DFT results

According to r2SCAN+rVV10, the reaction C5H7O2* + H2 → Hacac + H* at a full inhibitor layer of acetylacetone (enol) (bound by Hacac + OH* → C5H7O2* + H2O; 3.0 per nm²) on hydroxylated m-ZrO₂(1̄11) slab carrying 4.5 bridging OH per nm² (1.33 nm² cell) has a length of the new H-Zr bond in the product of 2.02 Å.